{"compound": "Ir5Co4", "space_group": "I4/mmm", "method": "DFT (PBEsol)", "remark": "not the ground state", "net magnetic moment [μB/atom]": 0.6}
{"compound": "Fe6BGe2", "space_group": "P-62m", "method": "WC", "net magnetic moment [μB/atom]": 1.4}
{"compound": "HoCo2Si2", "space_group": "I4/mmm", "system": "(100) surface, 5.7 Å film", "method": "DFT (PBEsol)", "net magnetic moment [μB/atom]": 0.7}
{"compound": "FeCoZn", "space_group": "I4mm", "system": "(100) surface, 11.4 Å film", "method": "DFT (PBEsol)", "net magnetic moment [μB/atom]": 1.3}
{"compound": "BiMnSe3", "space_group": "P21/m", "system": "(010) face, 7.3 Å thick film", "method": "HISS", "net magnetic moment [μB/atom]": 0.8}
{"compound": "Co5Pt2", "space_group": "C2/m", "method": "hybrid DFT (HSE06)", "net magnetic moment [μB/atom]": 1.6}
{"compound": "VSiO3", "space_group": "C2/c", "system": "(001) surface, 9.9 Å film", "method": "optPBE-vdW", "remark": "not the ground state", "net magnetic moment [μB/atom]": 0.5}
{"compound": "Sc2FePt", "space_group": "P4/mmm", "system": "(110) face, 9.0 Å thick film", "method": "PBEsol+SOC", "net magnetic moment [μB/atom]": 0.4}
{"compound": "Fr3FeF6", "space_group": "Fm-3m", "method": "hybrid DFT (HSE06)", "net magnetic moment [μB/atom]": 0.5}
{"compound": "cupric molybdate-III", "method": "v2-sregTM", "remark": "not the ground state", "net magnetic moment [μB/atom]": 0.2}
{"compound": "Hf2IrCo2", "space_group": "P4/mbm", "system": "(100) surface, 9.9 Å film", "method": "PBEsol+SOC", "remark": "doubtful: the run may have ended in a false, metastable or unconverged electronic or spin state", "net magnetic moment [μB/atom]": 0.0}
{"compound": "TaNb2VN4", "space_group": "P-6m2", "system": "(11-20) face, 7.2 Å thick film", "method": "EV93", "net magnetic moment [μB/atom]": 0.2}